PBE gives Mg₅ZnO₆ in C2/m (under biaxial strain of -3% in the (001) plane, other dimensions fixed) a strain energy per atom of 23.45 meV atom⁻¹ and a mean in-plane stress (negative in compression) of -13.50 GPa.